## VScO3 (Pnma), uniaxially strained by +1% along [010], zero transverse strain
HSE06 hybrid DFT results
mean distance to the nearest neighbour: 1.988 Å
shortest distance from O to its first shell of neighbours: 1.945 Å
longest distance from O to its first shell of neighbours: 2.397 Å

## Sn2Cd2Se3Te (Amm2), cell parameters taken from Pb2Sn2Se3Te
r²SCAN+rVV10 results
mean distance to the nearest neighbour: 2.740 Å
mean distance from the Cd site to its 5 nearest neighbours: 3.017 Å

## AgZrLaN (Cmcm), +2% equibiaxial strain in (100), other strain components zero
r2SCAN meta-GGA results
mean distance to the nearest neighbour: 2.522 Å
shortest distance from Zr to its first shell of neighbours: 2.266 Å
longest distance from Zr to its first shell of neighbours: 2.329 Å

## GaInSb2 (P4/mmm), uniaxially strained by +3% along [110], zero transverse strain
r2SCAN meta-GGA results
mean distance to the nearest neighbour: 2.961 Å
shortest distance from Sb to its first shell of neighbours: 2.961 Å
longest distance from Sb to its first shell of neighbours: 3.050 Å

## CdPb2S3 (I4/mmm), +1.5% equibiaxial strain in (110), other strain components zero
HSE06 hybrid DFT results
mean distance to the nearest neighbour: 2.662 Å
shortest distance from S to its first shell of neighbours: 2.582 Å
longest distance from S to its first shell of neighbours: 3.444 Å

## NiMnCoFe3 (P4mm), cell parameters taken from Fe3CoPdNi
GGA-PBEsol results
mean distance to the nearest neighbour: 2.477 Å
mean distance from the Mn site to its 14 nearest neighbours: 2.648 Å

## Cd3HgS4 (R3m), cell parameters taken from HgZn3S4
GGA-PBEsol results
mean distance to the nearest neighbour: 2.370 Å
mean distance from the Cd site to its 4 nearest neighbours: 2.372 Å

## ScCuRbF6 (P312), cell parameters taken from RbCuAlF6
r2SCAN meta-GGA results
mean distance to the nearest neighbour: 2.067 Å
mean distance from the Sc site to its 6 nearest neighbours: 2.005 Å

## Al5Cu4Mn (P4/mmm), cell parameters taken from MnCu4Zn5
GGA-PBEsol results
mean distance to the nearest neighbour: 2.562 Å
mean distance from the Al site to its 12 nearest neighbours: 2.602 Å

## Pd5Co (Cmmm), spiral magnetic structure, 120° turn angle
GGA-PBEsol results
mean distance to the nearest neighbour: 2.668 Å

## Cu3AsS4 (P-43m), +2% equibiaxial strain in (111), other strain components zero
r2SCAN meta-GGA results
mean distance to the nearest neighbour: 2.295 Å
shortest distance from S to its first shell of neighbours: 2.292 Å
longest distance from S to its first shell of neighbours: 2.336 Å

## Co3Fe3Mn (Fmm2), uniaxially strained by +2.4% along [010], zero transverse strain
r2SCAN meta-GGA results
mean distance to the nearest neighbour: 2.444 Å
shortest distance from Co to its first shell of neighbours: 2.424 Å
longest distance from Co to its first shell of neighbours: 2.522 Å